Computed values

[DFT-PBEsol] Hf₃TiBi₂P₂(112̄0) surface (space group P3m1), 5.6 Å slab: electron work function = 4.22 eV
[DFT-HSE06] TaMn₂Ge(110) surface (space group Fm3̄m), 8.3 Å slab: magnetic moment = 1.52 μB/atom
[DFT-HSE06] KRbAl₂As₂O (space group P1̄): mean separation ⟨d⟩ between potassium and its 12 closest neighbors = 3.470 angstrom
[DFT-r2SCAN] VB₃ (space group R3̄m), neutral B vacancy defect (4-fold site), V-rich case, periodic cell with 32 atoms: ΔEf = 1.43 eV
[HISS] Fe7Ni2, (0001) film, about 7 Å thick ({111} on the underlying cubic axes), with Ru for the outermost Fe: magnetic moment = 2.29 μB/atom
[DFT-PBEsol] Zn₂ZrGe₂(001) surface (space group Cmcm), 7.6 Å slab: surface energy γ = 1.37 J m-2
[PET-MAD-S 1.6 (machine-learned potential)] Ba₂RaAl₃Si₃H₃ (space group R3): incompressibility = 49 GPa
[DFT-HSE06] KTlS (space group P21/m): lattice parameter along the a axis = 6.168 angstrom, b-axis length = 4.572 angstrom, unit-cell edge length c = 7.559 angstrom, volumetric mass density = 4.697 g/cm³, ⟨dNN⟩ = 2.914 angstrom, conventional unit cell angle β = 113.9 deg
[DFT-PBEsol] Li₂NiCuO₄ (space group P2/m), neutral O vacancy defect (3-fold site), 32-atom supercell: D(E) averaged from about 0.4 eV below to about 0.4 eV above EF = 0.251 states/eV per atom, spin polarisation in the vicinity of the Fermi level = -12.33 %, maximum site-projected spin moment = 0.588 Bohr magnetons
[rMS-RPBEl] HfPt₆Ag (space group P4/mmm), neutral Hf vacancy defect, supercell size: 32 atoms, reference: pure elements (remark: doubtful: it includes the strain energy of another functional's geometry): ΔEf = 6.18 eV
[DFT-PBEsol] Mg₂YCu₂Ge₂(112̄0) surface (space group R3̄m), 8.4 Å slab: D(E) averaged from about 0.2 eV below to about 0.2 eV above EF = 0.269 states/eV per atom
[DFT-HSE06] Y4SiSeS2 (space group P2/m), neutral Se vacancy, 32-atom cell, from the pure elements (remark: doubtful: it includes the strain energy of another functional's geometry): ΔEf = 4.39 eV
[DFT-HSE06] MnZnF₄ (space group P2₁/c) (remark: not the ground state): calculated band gap = 3.63 eV
[PET-OMat-S (machine-learned potential)] CdZn3Se4 (space group I-42m): volume = 25.1 Å³/atom
[DFT-PBEsol] Ba₂ZrCrO₆ (space group I4/mmm), neutral Cr self-interstitial, 30-atom supercell: D(E) averaged from about 0.4 eV below to about 0.4 eV above EF = 0.261 states/eV per atom, spin polarisation in the vicinity of the Fermi level = 94.87 %, total spin magnetic moment of the cell = 11.96 Bohr magnetons, maximum site-projected spin moment = 2.823 Bohr magnetons
[DFT-PBEsol] TlGaO₂ (space group Ima2), Mg dopant on a Tl site, substituted fraction x = 1/8: total spin magnetic moment of the cell = 1 Bohr magnetons, maximum site-projected spin moment = 0.070 Bohr magnetons